Simulation summary

formula	space group	case	theory	DOS near E_F (about ±0.4 eV) [states/eV per atom]
Zr5S2	P-1	neutral interstitial H, 28-atom host supercell	DFT (PBEsol)	0.703
ordered Hf0.5Ti0.5NiSi4	P1	-	r²SCAN+rVV10	0.364
RhRu15	Amm2	-	DFT (PBEsol)	0.808
Pd6Ba2BSb	C2/m	neutral vacant Ba site, 30-atom host supercell	DFT (PBEsol)	0.504